## Σ53 (720)[001] symmetric tilt grain boundary in fcc Ir
r2SCAN + Landauer transport results
remark: this method missed its lab check; may not be converged
specific resistance: 0.808 fΩ m²
mean electron reflection probability: 62.2 %
Landauer conductance per area: 0.7701 ×10¹⁵ S/m²

## Si-terminated fluorite NiSi2(111) / 4 atomic planes of bcc Ta(110) / Si-terminated fluorite NiSi2(111) junction, stack listed bottom to top, 5:8:5 surface unit cells, maximum strain 1.2%, twist between close-packed rows of successive crystals 25° then 25°, leads aligned
PBEsol + Landauer transport results
remark: the same calculation in r2SCAN missed its lab check on sharp joins of pure metals; an idealized interface
specific resistance: 3.44 fΩ m²
mean electron reflection probability: 68.0 %
Landauer conductance per area: 0.1976 ×10¹⁵ S/m²

## Si-terminated fluorite NiSi2(111)/O/Si-terminated fluorite NiSi2(111) junction with 3.2 O atoms/nm², sequence given from the bottom, parallel close-packed rows, twinned leads
LAK + Landauer transport results
remark: the same calculation in r2SCAN missed its lab check on sharp joins of pure metals; an idealized interface
specific resistance: 6.98 fΩ m²
mean electron reflection probability: 79.4 %
Landauer conductance per area: 0.1137 ×10¹⁵ S/m²

## Σ83 (992)[1-10] symmetric tilt grain boundary in bcc W
r2SCAN + Landauer transport results
remark: this method missed its lab check; may not be converged
specific resistance: 1.25 fΩ m²
mean electron reflection probability: 50.4 %
Landauer conductance per area: 0.4030 ×10¹⁵ S/m²